First-principles data

According to PET-OMat-S (machine-learned potential), orthorhombic Ni3W4 in Fmm2 has a Hill shear modulus of 78.27 GPa, a Young's modulus (Voigt–Reuss–Hill average) of 212.0 GPa, a ν_H of 0.354, a polycrystalline longitudinal sound velocity of 4.727 km s⁻¹, a polycrystalline transverse sound velocity of 2.247 km s⁻¹ and a Debye temperature from elastic constants of 312.6 K.

According to DFT-PBE, Ru2PtNi in Cmmm has a density of states within about 0.2 eV of the Fermi energy of 1.582 states/eV per atom, a mean Fermi speed of 3.388 10⁵ m/s, a directionally averaged bare plasma frequency of 7.213 eV and a direction-averaged resistivity scaling figure of merit (ρ_0λ) of 4.351 10⁻¹⁶ Ω m².